Computed values

near-interface oxygen vacancy in a-HfO2/a-In2O3, interface 2, depth 4.2 Å into a-In2O3, 4 indium neighbors by TASK (remark: one site in one model; one charge is only metastable; the defect moves or rebonds away from this site; not converged with the cell's size; a lower structure may be missing; the same calculation in HSE06 missed its lab check) -> defect level (+2/0) above EV of a-In2O3 3.00 eV